Computed values

We ran WC on Hf2VPt (Fm-3m, cubic) and found that its heat of formation is -0.45 eV atom⁻¹.
We ran r2SCAN on Zn6S5O (Pm) and found that its heat of formation is -1.04 eV atom⁻¹.
We ran PBEsol on BaScSn (P4/nmm, tetragonal) and found that its heat of formation is -0.62 eV atom⁻¹.
We ran PBEsol on LuVSe4 (I4_1/a, tetragonal) and found that its heat of formation is -0.85 eV atom⁻¹.
We ran r2SCAN on NbWCN (Pmn2_1, orthorhombic) and found that its heat of formation is -0.69 eV atom⁻¹.
We ran PET-OMAD-S (machine-learned potential) on CsZnInBr5Cl (P1, triclinic) and found that its heat of formation is -1.21 eV atom⁻¹.
We ran PBEsol on NaCaCdInBr6 (R3, rhombohedral) and found that its heat of formation is -1.39 eV atom⁻¹.
When CaNiO2 (Cmcm, orthorhombic) is calculated with LDA (remark: doubtful: it includes the strain energy of another functional's geometry), the heat of formation is -2.22 eV atom⁻¹.
We ran PBEsol on InGa4AlN6 (P3m1, trigonal) and found that its heat of formation is -0.59 eV atom⁻¹.
When Ag2HfBr2Cl4 (C2/m, monoclinic) is calculated with rVV10, the heat of formation is -1.31 eV atom⁻¹.
When NiCu2Zn3 (P4/mmm) is calculated with HSE06, the heat of formation is -0.15 eV atom⁻¹.
When TiIrPt (P6_3/mmc, hexagonal) is calculated with r2SCAN, the heat of formation is -0.84 eV atom⁻¹.